- Sn2SSe3 (Pm): rVV10 lowest q = 0 optical phonon frequency ν_opt (minus sign if imaginary) 56.83 cm⁻¹
- cubic InMo3 (#223): PET-OMat-S (machine-learned potential) bulk modulus K 201 GPa